Calculated properties

When cubic perovskite CsCaH3 is calculated with DFT-r2SCAN, the valence-band separation E_v1 − E_v2 is 0.00 eV.
We ran DFT-r2SCAN on Na2Tl (#20) and found that its imaginary part of the interband dielectric function at 0.5 eV is 54, its imaginary part of the interband dielectric function at 0.75 eV is 66, its imaginary part of the interband dielectric function at 1 eV is 45, its imaginary part of the interband dielectric function at 1.25 eV is 39, its imaginary part of the interband dielectric function at 1.5 eV is 26 and its imaginary part of the interband dielectric function at 2 eV is 18.
When Hf4Ru5In (#123) is calculated with DFT-r2SCAN, the CIELAB lightness L* is 75, the CIELAB a* is 2, the b* is 0.00 and the CIE 1976 a,b chroma is 2.
When CsKCuSb (#63) is calculated with r2SCAN+rVV10 shifted to the HSE06 gap, the refractive index n_a at 589 nm is 2.68, the refractive index for 589 nm light polarised parallel to the b-axis is 3.06 and the refractive index n_c at 589 nm is 3.74.